At the r2SCAN level, Sr₃C₄Te(010) surface in Immm shows a surface formation energy of 0.5 J m-2.
According to r2SCAN, the (0001) surface of ScMnSi in P-62m has a surface formation energy of 1.9 J m-2.
At the r2SCAN level, V₂TiN₃(130) surface in Immm shows a surface formation energy of 1.5 J m-2.
According to r2SCAN, MgBaSbBr(101) surface in P4/nmm has a surface formation energy of 0.4 J m-2.
According to r2SCAN, WPtO₄(010) surface in Cmmm has a surface formation energy of 0.0 J m-2.
At the r2SCAN+rVV10 level, NiMnTiHfSi₂(101̄2) surface in P31m shows a surface formation energy of 2.6 J m-2.
According to r2SCAN, CrMn₂O₆(110) surface in P4₂/mnm has a surface formation energy of 1.1 J m-2.
According to r2SCAN+rVV10, L12 Fe₃Ge(211) surface has a surface formation energy of 2.3 J m-2.
According to r2SCAN+rVV10, Tc₂SBr₂Cl₄(101̄) surface in C2/m has a surface formation energy of 0.2 J m-2.
According to r2SCAN, V₅NbC₃(101̄) surface in C2/m has a surface formation energy of 2.9 J m-2.
According to r2SCAN, Ni₃Bi₃O₁₁(111) surface in Pn3̄ has a surface formation energy of 1.0 J m-2.
According to r2SCAN, MnTiH(111) surface in Pmma has a surface formation energy of 1.7 J m-2.
According to r2SCAN, PdCu₄O₅(102) surface in C2/c has a surface formation energy of 1.3 J m-2.
At the r2SCAN+rVV10 level, the (010) surface of Li5MgSbTe2 in Imm2 shows a surface formation energy of 0.4 J m-2.
According to r2SCAN, the (231) surface of W4Tc in I4/m has a surface formation energy of 3.6 J m-2.
At the r2SCAN level, Fe₆Ca₅O₁₄(100) surface in Cm (remark: may be polar) shows a surface formation energy of 0.9 J m-2.